Q: What does r²SCAN with the coupling to phonons give for tetragonal intermetallic Hf2Nb2In in P4/nmm, #129?
A: The Sommerfeld coefficient γ in r2SCAN is 20.18 mJ/(mol K²).

Q: What does DFT (r2SCAN) give for orthorhombic vanadium manganese cobalt germanide (VMn2Co3Ge3) in Amm2, #38?
A: The calculated band gap is 0.0 eV.

Q: What does DFT (r2SCAN) give for orthorhombic silver germanide (Ag3Ge) in Pmmn, #59?
A: The net magnetic moment is 0.0 μB per atom.

Task: estimate the DFT (r2SCAN) result for hexagonal gadolinium gold oxide (GdAu3O6) in P63mc, #186 (remark: the magnetic order is undecided).
Answer: largest atomic moment 6.86 μB, magnetisation 0.00 T and lead of parallel spins over the best other order 0.0 meV per magnetic atom

Task: estimate the r²SCAN's bands fitted to HSE06's (with spin-orbit coupling) result for triclinic lithium molybdenum oxide (LiMoO2) in P-1, #2.
Answer: band gap of the bands used, in HSE06 with spin-orbit coupling 1.80 eV

Task: estimate the r²SCAN+rVV10 result for cubic titanium nickel antimonide (TiNiSb) in F-43m, #216.
Answer: net magnetic moment 0.0 μB per atom

Task: estimate the a fit to the RPA's screening (on r²SCAN's bands) result for orthorhombic indium sulfide (InS) in Cmce, #64.
Answer: inverse range of the screening 1.25 Å⁻¹

Task: estimate the DFT (r2SCAN) result for Mg2Zr2(TeO6)(BO3)2 in C2.
Answer: formation energy -2.7 eV per atom